Calculated properties

At the r2SCAN+rVV10 level, the Ru_4 cluster on α-cristobalite SiO₂(101) (4.9 NH₂/nm²) (lowest heaped or upright form) (remark: may include a change of the surface itself; the surface is metastable, as it has a lower form) shows a shortest Ru-Ru distance within the cluster of 2.24 Å, a shortest distance to a surface N atom of 2.17 Å, a net Bader charge on the cluster of -0.13 e, a net Hirshfeld spin moment on the cluster of 2.0 μB and an adhesion energy against the free cluster frozen in this shape (positive if bound) of 2.52 eV.
According to r2SCAN+rVV10, a 2-atom Ru nanocluster on the Si(100)-(2×1) surface whose dimer atoms are each terminated by one H (lowest form found, including any reaction with the surface) (remark: an atom lies within the surface; it reacts with the surface, and a lower structure may well be missing) has a shortest Ru-Ru distance within the cluster of 3.14 Å, a shortest distance to a surface Si atom of 2.23 Å, a net Bader charge on the cluster of -1.68 e, a net Hirshfeld spin moment on the cluster of 0.0 μB and an adhesion energy against the free cluster frozen in this shape (positive if bound) of 8.61 eV.
At the PBEsol level, ruthenium cluster (n = 5) on a bare RuO₂(110) substrate (lowest heaped or upright form) (remark: the slab's magnetism may be an artefact) shows a shortest Ru-Ru distance within the cluster of 2.23 Å, a shortest distance to a surface O atom of 1.91 Å, a net Bader charge on the cluster of 1.89 e, a net Hirshfeld spin moment on the cluster of 0.9 μB and an adhesion energy against the free cluster frozen in this shape (positive if bound) of 11.26 eV.
At the r2SCAN+rVV10 level, Ru_5/h-BN monolayer (lowest flat-lying form) shows a shortest Ru-Ru distance within the cluster of 2.24 Å, a shortest distance to a surface N atom of 2.22 Å, a net Bader charge on the cluster of 0.46 e, a net Hirshfeld spin moment on the cluster of 1.8 μB and an adhesion energy against the free cluster frozen in this shape (positive if bound) of 1.60 eV.
At the r2SCAN+rVV10 level, a 5-atom ruthenium nucleus on clean WC(0001) (W-terminated) (lowest flat-lying form) shows a shortest Ru-Ru distance within the cluster of 2.61 Å, a shortest distance to a surface W atom of 2.48 Å, a net Bader charge on the cluster of -2.24 e, a net Hirshfeld spin moment on the cluster of 0.0 μB and an adhesion energy against the free cluster frozen in this shape (positive if bound) of 20.19 eV.
According to r2SCAN+rVV10, a 2-atom Ru nanocluster on Mo(110) with O occupying threefold hollows in a (2×1) superstructure at 50% of a monolayer (lowest form found, including any reaction with the surface) (remark: may include a change of the surface itself; it reacts with the surface, and a lower structure may well be missing) has a shortest Ru-Ru distance within the cluster of 2.87 Å, a shortest distance to a surface Mo atom of 2.32 Å, a net Bader charge on the cluster of -0.77 e, a net Hirshfeld spin moment on the cluster of 0.0 μB and an adhesion energy against the free cluster frozen in this shape (positive if bound) of 9.11 eV.
According to r2SCAN+rVV10, ruthenium cluster (n = 2) on a bare GaAs(110) substrate (lowest form found, including any reaction with the surface) (remark: an atom lies within the surface; it reacts with the surface, and a lower structure may well be missing) has a shortest Ru-Ru distance within the cluster of 2.73 Å, a shortest distance to a surface Ga atom of 2.32 Å, a net Bader charge on the cluster of -0.52 e, a net Hirshfeld spin moment on the cluster of 0.0 μB and an adhesion energy against the free cluster frozen in this shape (positive if bound) of 7.67 eV.
At the r2SCAN+rVV10 level, a 6-atom Ru cluster on TiN(111), with a full layer of NH in the places of the next N (lowest heaped or upright form) (remark: an idealized termination) shows a shortest Ru-Ru distance within the cluster of 2.28 Å, a shortest distance to a surface N atom of 1.99 Å, a net Bader charge on the cluster of 0.48 e, a net Hirshfeld spin moment on the cluster of 6.2 μB and an adhesion energy against the free cluster frozen in this shape (positive if bound) of 5.42 eV.
According to r2SCAN+rVV10, a 3-atom Ru cluster on bare MgO(100) (lowest flat-lying form) (remark: its magnetic state differs between methods) has a shortest Ru-Ru distance within the cluster of 2.36 Å, a shortest distance to a surface O atom of 2.09 Å, a net Bader charge on the cluster of -0.40 e, a net Hirshfeld spin moment on the cluster of 7.6 μB and an adhesion energy against the free cluster frozen in this shape (positive if bound) of 2.53 eV.
According to r2SCAN+rVV10, a supported Ru_4 cluster on bare m-HfO₂(1̄11) (lowest heaped or upright form) has a shortest Ru-Ru distance within the cluster of 2.30 Å, a shortest distance to a surface O atom of 2.15 Å, a net Bader charge on the cluster of 0.26 e, a net Hirshfeld spin moment on the cluster of 5.8 μB and an adhesion energy against the free cluster frozen in this shape (positive if bound) of 5.95 eV.
At the r2SCAN+rVV10 level, a supported Ru_4 cluster on a single layer of WS₂ (lowest flat-lying form) shows a shortest Ru-Ru distance within the cluster of 2.23 Å, a shortest distance to a surface S atom of 2.13 Å, a net Bader charge on the cluster of 0.78 e, a net Hirshfeld spin moment on the cluster of 1.9 μB and an adhesion energy against the free cluster frozen in this shape (positive if bound) of 5.02 eV.
According to r2SCAN+rVV10, Ru5 cluster on Ta(110) (lowest flat-lying form) has a shortest Ru-Ru distance within the cluster of 2.74 Å, a shortest distance to a surface Ta atom of 2.41 Å, a net Bader charge on the cluster of -4.01 e, a net Hirshfeld spin moment on the cluster of 1.4 μB and an adhesion energy against the free cluster frozen in this shape (positive if bound) of 27.40 eV.